First-principles data

crystal; case; method; remark; result
amorphous InGaO_x (In/Ga = 1/2); O atom (neighbours Ga at 1.86 Å (which has 4 O), Ga at 1.88 Å (5 O), In at 2.10 Å (5 O)), quenched sample no. 1, free of defects, convolved with a 1 eV broadening function, energies calibrated on the observed peak of ZnO; r2SCAN with half a core hole; "not checked against measurements; a learned potential made the glass"; "oxygen K-edge photoabsorption cross section at peak 1 of 3 1.00 Mb; X-ray absorption cross-section σ at the 2nd of 3 O K-edge peaks 1.09 Mb; O K-edge absorption cross section at the 3rd of 3 peaks 0.78 Mb"
non-crystalline In–Ga–Zn oxide with [In]:[Ga]:[Zn] = 4:1:1; O atom (neighbours Zn at 1.96 Å (which has 4 O), In at 2.12 Å (5 O), In at 2.20 Å (6 O), In at 2.24 Å (5 O)), lower-energy rearrangement of defect-free quenched sample 5, with a broadening of 1 eV, photon energies calibrated to the peak measured for ZnO; LAK with a full core hole on r2SCAN geometries; "not checked against measurements; a learned potential made the glass"; "oxygen K-edge photoabsorption cross section at peak 1 of 2 1.24 Mb; X-ray absorption cross-section σ at the 2nd of 2 O K-edge peaks 0.58 Mb"
non-crystalline In–Ga–Zn oxide with [In]:[Ga]:[Zn] = 1:4:1; "O atom (neighbours Ga at 1.85 Å (which has 4 O), Ga at 1.90 Å (5 O), In at 2.12 Å (6 O); 3.77 Å from the defect) at an O vacancy (charge +2; the missing O was bonded to 2 Ga and 1 Zn; nearest metals Zn at 2.0 Å, Ga at 2.4 Å, Ga at 3.0 Å, Zn at 3.5 Å and In at 3.6 Å), 1 eV broadening applied, energy calibrant: measured ZnO peak"; r2SCAN with a full core hole; "not checked against measurements; a learned potential made the glass"; "oxygen K-edge photoabsorption cross section at peak 1 of 2 1.10 Mb; X-ray absorption cross-section σ at the 2nd of 2 O K-edge peaks 0.95 Mb"
amorphous InZnO_x (In/Zn = 1/3); O atom (neighbours Zn at 1.90 Å (which has 4 O), Zn at 1.95 Å (4 O), Zn at 1.97 Å (4 O), Zn at 2.05 Å (4 O)), quenched sample no. 7, free of defects, convolved with a 1 eV broadening function, energies calibrated on the observed peak of ZnO; r2SCAN with half a core hole; "not checked against measurements; a learned potential made the glass"; "oxygen K-edge photoabsorption cross section at peak 1 of 3 1.09 Mb; X-ray absorption cross-section σ at the 2nd of 3 O K-edge peaks 1.03 Mb; O K-edge absorption cross section at the 3rd of 3 peaks 0.73 Mb"
amorphous Ga-Zn oxide (Ga:Zn = 1:2); "O atom (of a hydroxyl; neighbours Ga at 1.90 Å (which has 4 O), Ga at 2.24 Å (5 O), Zn at 2.28 Å (4 O); H at 0.979 Å; 0.98 Å from the defect) at interstitial H (charge +1; as a hydroxyl; nearest metals Ga at 2.4 Å, Zn at 2.5 Å, Zn at 2.5 Å, Zn at 2.7 Å and Zn at 2.7 Å), 1 eV broadening, energy scale calibrated to ZnO's measured peak"; r2SCAN with a full core hole; "not checked against measurements; a learned potential made the glass; includes a lasting rearrangement of the glass"; height of the only peak in the O K-edge absorption cross-section 1.62 Mb
non-crystalline In–Ga–Zn oxide with [In]:[Ga]:[Zn] = 2:3:1; "O atom (of a hydroxyl; neighbours Ga at 1.88 Å (which has 4 O), In at 2.15 Å (6 O); H at 0.988 Å; 0.99 Å from the defect) at interstitial H (charge +1; as a hydroxyl; nearest metals Ga at 2.4 Å, In at 2.5 Å, Ga at 2.5 Å, Ga at 2.8 Å and Ga at 3.0 Å), 1 eV broadening applied, energy calibrant: measured ZnO peak"; r2SCAN with a full core hole; "not checked against measurements; a learned potential made the glass; includes a lasting rearrangement of the glass"; "oxygen K-edge photoabsorption cross section at peak 1 of 2 0.90 Mb; X-ray absorption cross-section σ at the 2nd of 2 O K-edge peaks 1.29 Mb"
amorphous Ga-Zn oxide (Ga:Zn = 5:1); O atom (neighbours Ga at 1.83 Å (which has 4 O), Zn at 1.91 Å (4 O), Ga at 1.91 Å (5 O)), defect-free, quenched sample 3, 1 eV broadening, energy scale calibrated to ZnO's measured peak; r2SCAN with half a core hole; "not checked against measurements; a learned potential made the glass"; "oxygen K-edge photoabsorption cross section at peak 1 of 4 1.06 Mb; X-ray absorption cross-section σ at the 2nd of 4 O K-edge peaks 0.78 Mb; O K-edge absorption cross section at the 3rd of 4 peaks 0.71 Mb; peak absorption cross section σ_peak at the oxygen K edge (4th peak out of 4) 0.62 Mb"
amorphous InGaO_x (In/Ga = 2/1); O atom (neighbours In at 2.07 Å (which has 5 O), In at 2.11 Å (7 O), In at 2.27 Å (7 O), In at 2.42 Å (6 O)), quenched sample no. 5, free of defects, convolved with a 1 eV broadening function, energies calibrated on the observed peak of ZnO; LAK with a full core hole on r2SCAN geometries; "not checked against measurements; a learned potential made the glass"; "oxygen K-edge photoabsorption cross section at peak 1 of 4 0.87 Mb; X-ray absorption cross-section σ at the 2nd of 4 O K-edge peaks 0.66 Mb; O K-edge absorption cross section at the 3rd of 4 peaks 0.77 Mb; peak absorption cross section σ_peak at the oxygen K edge (4th peak out of 4) 0.50 Mb"
amorphous In-Zn oxide (In:Zn = 1:2); "O atom (of a hydroxyl; neighbours Zn at 2.04 Å (which has 4 O), In at 2.16 Å (6 O), Zn at 2.20 Å (5 O); H at 0.974 Å; 0.97 Å from the defect) at interstitial H (charge +1; as a hydroxyl; nearest metals Zn at 2.4 Å, Zn at 2.5 Å, Zn at 2.5 Å, In at 2.6 Å and Zn at 2.6 Å), 1 eV broadening, energy scale calibrated to ZnO's measured peak"; r2SCAN with half a core hole; "not checked against measurements; a learned potential made the glass"; "oxygen K-edge photoabsorption cross section at peak 1 of 2 1.45 Mb; X-ray absorption cross-section σ at the 2nd of 2 O K-edge peaks 0.96 Mb"
non-crystalline In–Ga–Zn oxide with [In]:[Ga]:[Zn] = 1:2:1; "O atom (neighbours Ga at 1.85 Å (which has 4 O), Zn at 1.92 Å (4 O), In at 2.06 Å (4 O); 3.03 Å from the defect) at an O vacancy (charge 0; the missing O was bonded to 1 In, 1 Ga and 1 Zn; nearest metals Ga at 1.7 Å, Zn at 1.7 Å, In at 2.9 Å, Ga at 3.1 Å and Ga at 3.2 Å), 1 eV broadening applied, energy calibrant: measured ZnO peak"; LAK with a full core hole on r2SCAN geometries; "not checked against measurements; a learned potential made the glass; includes a lasting rearrangement of the glass"; "oxygen K-edge photoabsorption cross section at peak 1 of 4 0.90 Mb; X-ray absorption cross-section σ at the 2nd of 4 O K-edge peaks 0.85 Mb; O K-edge absorption cross section at the 3rd of 4 peaks 0.62 Mb; peak absorption cross section σ_peak at the oxygen K edge (4th peak out of 4) 0.44 Mb"
amorphous In-Zn oxide (In:Zn = 1:5); "O atom (neighbours Zn at 1.98 Å (which has 4 O), Zn at 2.05 Å (4 O), Zn at 2.05 Å (4 O), In at 2.22 Å (5 O); 2.46 Å from the defect) at an O vacancy (charge +2; the missing O was bonded to 1 In and 3 Zn; nearest metals Zn at 2.2 Å, In at 2.3 Å, Zn at 2.3 Å, Zn at 2.5 Å and Zn at 3.3 Å), 1 eV broadening, energy scale calibrated to ZnO's measured peak"; LAK with a full core hole on r2SCAN geometries; "not checked against measurements; a learned potential made the glass"; height of the only peak in the O K-edge absorption cross-section 1.21 Mb
amorphous-phase Ga2O3; "O atom (neighbours Ga at 1.82 Å (which has 5 O), Ga at 1.92 Å (5 O), Ga at 1.98 Å (5 O); 2.2 Å from the defect) at an O vacancy (charge 0; the missing O was bonded to 3 Ga; nearest metals Ga at 1.4 Å, Ga at 1.5 Å, Ga at 2.8 Å, Ga at 3.2 Å and Ga at 3.3 Å), 1 eV broadening applied, energy calibrant: measured ZnO peak"; LAK with a full core hole on r2SCAN geometries; "not checked against measurements; a learned potential made the glass"; "oxygen K-edge photoabsorption cross section at peak 1 of 3 1.41 Mb; X-ray absorption cross-section σ at the 2nd of 3 O K-edge peaks 0.67 Mb; O K-edge absorption cross section at the 3rd of 3 peaks 0.64 Mb"
non-crystalline In–Ga–Zn oxide with [In]:[Ga]:[Zn] = 1:1:4; "O atom (of a hydroxyl; neighbours Zn at 1.97 Å (which has 5 O), Zn at 2.07 Å (5 O), Zn at 2.09 Å (5 O); H at 0.970 Å; 0.97 Å from the defect) at interstitial H (charge +1; as a hydroxyl; nearest metals Zn at 2.4 Å, Zn at 2.4 Å, Zn at 2.5 Å, Zn at 2.7 Å and In at 2.7 Å), 1 eV broadening applied, energy calibrant: measured ZnO peak"; r2SCAN with a full core hole; "not checked against measurements; a learned potential made the glass"; "oxygen K-edge photoabsorption cross section at peak 1 of 2 1.28 Mb; X-ray absorption cross-section σ at the 2nd of 2 O K-edge peaks 0.71 Mb"
non-crystalline In–Ga–Zn oxide with [In]:[Ga]:[Zn] = 3:1:1; "O atom (neighbours Zn at 1.99 Å (which has 4 O), In at 2.15 Å (5 O), In at 2.15 Å (5 O), In at 2.17 Å (6 O); 2.56 Å from the defect) at an O vacancy (charge 0; the missing O was bonded to 4 In; nearest metals In at 1.8 Å, In at 2.1 Å, In at 2.4 Å, In at 2.6 Å and In at 3.8 Å), 1 eV broadening applied, energy calibrant: measured ZnO peak"; r2SCAN with half a core hole; "not checked against measurements; a learned potential made the glass"; "oxygen K-edge photoabsorption cross section at peak 1 of 2 0.70 Mb; X-ray absorption cross-section σ at the 2nd of 2 O K-edge peaks 1.19 Mb"
amorphous Ga-Zn oxide (Ga:Zn = 1:1); O atom (neighbours Ga at 1.83 Å (which has 4 O), Ga at 1.84 Å (4 O), Zn at 1.95 Å (4 O), Zn at 2.33 Å (5 O)), defect-free, quenched sample 6, 1 eV broadening, energy scale calibrated to ZnO's measured peak; LAK with a full core hole on r2SCAN geometries; "not checked against measurements; a learned potential made the glass"; "oxygen K-edge photoabsorption cross section at peak 1 of 3 0.92 Mb; X-ray absorption cross-section σ at the 2nd of 3 O K-edge peaks 1.03 Mb; O K-edge absorption cross section at the 3rd of 3 peaks 0.60 Mb"
non-crystalline In–Ga–Zn oxide with [In]:[Ga]:[Zn] = 3:2:1; "O atom (of a hydroxyl; neighbours Ga at 1.87 Å (which has 4 O), In at 2.18 Å (6 O); H at 1.028 Å; 1.03 Å from the defect) at interstitial H (charge +1; as a hydroxyl; nearest metals Ga at 2.3 Å, Zn at 2.5 Å, Ga at 2.7 Å, In at 2.7 Å and Ga at 3.0 Å), 1 eV broadening applied, energy calibrant: measured ZnO peak"; r2SCAN with a full core hole; "not checked against measurements; a learned potential made the glass"; "oxygen K-edge photoabsorption cross section at peak 1 of 2 0.82 Mb; X-ray absorption cross-section σ at the 2nd of 2 O K-edge peaks 1.58 Mb"
amorphous InZnO_x (In/Zn = 5/1); O atom (neighbours Zn at 2.07 Å (which has 4 O), In at 2.16 Å (5 O), In at 2.19 Å (6 O), In at 2.33 Å (6 O)), quenched sample no. 3, free of defects, convolved with a 1 eV broadening function, energies calibrated on the observed peak of ZnO; LAK with a full core hole on r2SCAN geometries; "not checked against measurements; a learned potential made the glass"; "oxygen K-edge photoabsorption cross section at peak 1 of 3 0.93 Mb; X-ray absorption cross-section σ at the 2nd of 3 O K-edge peaks 1.02 Mb; O K-edge absorption cross section at the 3rd of 3 peaks 0.75 Mb"
amorphous InZnO_x (In/Zn = 2/1); O atom (neighbours In at 2.07 Å (which has 5 O), In at 2.19 Å (6 O), In at 2.29 Å (6 O), In at 2.40 Å (6 O)), quenched sample no. 5, free of defects, convolved with a 1 eV broadening function, energies calibrated on the observed peak of ZnO; LAK with a full core hole on r2SCAN geometries; "not checked against measurements; a learned potential made the glass"; "oxygen K-edge photoabsorption cross section at peak 1 of 3 0.72 Mb; X-ray absorption cross-section σ at the 2nd of 3 O K-edge peaks 0.93 Mb; O K-edge absorption cross section at the 3rd of 3 peaks 0.80 Mb"
low-density a-InGaZnO4 model with ρ = 5.53 g·cm⁻³; "O atom (neighbours Ga at 1.83 Å (which has 4 O), Zn at 1.91 Å (4 O), Zn at 1.97 Å (4 O); 2.53 Å from the defect) at an O vacancy (charge 0; the missing O was bonded to 2 In and 2 Zn; nearest metals In at 1.6 Å, In at 1.9 Å, Zn at 2.4 Å, Zn at 3.1 Å and Ga at 3.6 Å), 1 eV broadening applied, energy calibrant: measured ZnO peak"; r2SCAN with a full core hole; "not checked against measurements; a learned potential made the glass"; height of the only peak in the O K-edge absorption cross-section 1.39 Mb
non-crystalline In–Ga–Zn oxide with [In]:[Ga]:[Zn] = 10:1:1; O atom (neighbours Ga at 1.85 Å (which has 4 O), In at 2.15 Å (6 O), In at 2.17 Å (5 O), In at 2.31 Å (6 O)), quenched sample no. 5, free of defects, convolved with a 1 eV broadening function, energies calibrated on the observed peak of ZnO; r2SCAN with a full core hole; "not checked against measurements; a learned potential made the glass"; "oxygen K-edge photoabsorption cross section at peak 1 of 2 1.26 Mb; X-ray absorption cross-section σ at the 2nd of 2 O K-edge peaks 0.73 Mb"
amorphous In-Ga-Zn oxide (In:Ga:Zn = 2:1:3); "O atom (of a hydroxyl; neighbours Zn at 2.01 Å (which has 4 O), Ga at 2.19 Å (5 O), In at 2.21 Å (6 O); H at 0.980 Å; 0.98 Å from the defect) at interstitial H (charge +1; as a hydroxyl; nearest metals Zn at 2.3 Å, In at 2.3 Å, Zn at 2.4 Å, Ga at 2.7 Å and Zn at 3.0 Å), 1 eV broadening, energy scale calibrated to ZnO's measured peak"; LAK with a full core hole on r2SCAN geometries; "not checked against measurements; a learned potential made the glass"; "oxygen K-edge photoabsorption cross section at peak 1 of 4 0.97 Mb; X-ray absorption cross-section σ at the 2nd of 4 O K-edge peaks 0.96 Mb; O K-edge absorption cross section at the 3rd of 4 peaks 0.97 Mb; peak absorption cross section σ_peak at the oxygen K edge (4th peak out of 4) 0.45 Mb"
non-crystalline In–Ga–Zn oxide with [In]:[Ga]:[Zn] = 1:1:2; "O atom (of a hydroxyl; neighbours Zn at 2.10 Å (which has 4 O), In at 2.18 Å (6 O), In at 2.35 Å (5 O); H at 0.996 Å; 1.0 Å from the defect) at interstitial H (charge +1; as a hydroxyl; nearest metals Zn at 2.2 Å, Zn at 2.5 Å, In at 2.6 Å, In at 2.8 Å and In at 2.8 Å), 1 eV broadening applied, energy calibrant: measured ZnO peak"; r2SCAN with a full core hole; "not checked against measurements; a learned potential made the glass"; "oxygen K-edge photoabsorption cross section at peak 1 of 3 1.05 Mb; X-ray absorption cross-section σ at the 2nd of 3 O K-edge peaks 1.24 Mb; O K-edge absorption cross section at the 3rd of 3 peaks 0.30 Mb"
amorphous InZnO_x (In/Zn = 1/1); O atom (neighbours Zn at 1.95 Å (which has 4 O), Zn at 1.98 Å (4 O), In at 2.17 Å (5 O), In at 2.21 Å (6 O)), quenched sample no. 7, free of defects, convolved with a 1 eV broadening function, energies calibrated on the observed peak of ZnO; r2SCAN with a full core hole; "not checked against measurements; a learned potential made the glass"; "oxygen K-edge photoabsorption cross section at peak 1 of 2 0.93 Mb; X-ray absorption cross-section σ at the 2nd of 2 O K-edge peaks 1.02 Mb"
non-crystalline In–Ga–Zn oxide with [In]:[Ga]:[Zn] = 1:3:2; "O atom (of a hydroxyl; neighbours Ga at 2.01 Å (which has 5 O), Zn at 2.14 Å (4 O), In at 2.33 Å (6 O); H at 0.985 Å; 0.98 Å from the defect) at interstitial H (charge +1; as a hydroxyl; nearest metals Ga at 2.5 Å, Zn at 2.7 Å, In at 2.8 Å, Ga at 3.4 Å and Ga at 3.4 Å), 1 eV broadening applied, energy calibrant: measured ZnO peak"; r2SCAN with half a core hole; "not checked against measurements; a learned potential made the glass"; "oxygen K-edge photoabsorption cross section at peak 1 of 3 1.13 Mb; X-ray absorption cross-section σ at the 2nd of 3 O K-edge peaks 1.35 Mb; O K-edge absorption cross section at the 3rd of 3 peaks 0.50 Mb"
amorphous In-Ga-Zn oxide (In:Ga:Zn = 5:1:3); O atom (neighbours Ga at 2.00 Å (which has 6 O), In at 2.14 Å (6 O), In at 2.19 Å (6 O), In at 2.25 Å (5 O)), defect-free, quenched sample 6, 1 eV broadening, energy scale calibrated to ZnO's measured peak; LAK with a full core hole on r2SCAN geometries; "not checked against measurements; a learned potential made the glass"; "oxygen K-edge photoabsorption cross section at peak 1 of 3 0.93 Mb; X-ray absorption cross-section σ at the 2nd of 3 O K-edge peaks 0.67 Mb; O K-edge absorption cross section at the 3rd of 3 peaks 0.81 Mb"
non-crystalline In–Ga–Zn oxide with [In]:[Ga]:[Zn] = 3:1:2; O atom (neighbours Ga at 1.82 Å (which has 4 O), Ga at 1.85 Å (4 O), In at 2.17 Å (5 O)), quenched sample no. 5, free of defects, convolved with a 1 eV broadening function, energies calibrated on the observed peak of ZnO; r2SCAN with half a core hole; "not checked against measurements; a learned potential made the glass"; "oxygen K-edge photoabsorption cross section at peak 1 of 2 1.22 Mb; X-ray absorption cross-section σ at the 2nd of 2 O K-edge peaks 0.41 Mb"
amorphous InGaO_x (In/Ga = 3/1); O atom (neighbours Ga at 1.90 Å (which has 4 O), In at 2.08 Å (7 O), In at 2.16 Å (6 O), In at 2.39 Å (6 O)), quenched sample no. 8, free of defects, convolved with a 1 eV broadening function, energies calibrated on the observed peak of ZnO; r2SCAN with a full core hole; "not checked against measurements; a learned potential made the glass"; "oxygen K-edge photoabsorption cross section at peak 1 of 2 1.28 Mb; X-ray absorption cross-section σ at the 2nd of 2 O K-edge peaks 0.87 Mb"
non-crystalline In–Ga–Zn oxide with [In]:[Ga]:[Zn] = 5:1:6; O atom (neighbours Zn at 2.03 Å (which has 5 O), In at 2.15 Å (5 O), In at 2.16 Å (6 O), In at 2.21 Å (5 O)), quenched sample no. 5, free of defects, convolved with a 1 eV broadening function, energies calibrated on the observed peak of ZnO; LAK with a full core hole on r2SCAN geometries; "not checked against measurements; a learned potential made the glass"; "oxygen K-edge photoabsorption cross section at peak 1 of 4 0.85 Mb; X-ray absorption cross-section σ at the 2nd of 4 O K-edge peaks 0.81 Mb; O K-edge absorption cross section at the 3rd of 4 peaks 0.65 Mb; peak absorption cross section σ_peak at the oxygen K edge (4th peak out of 4) 0.36 Mb"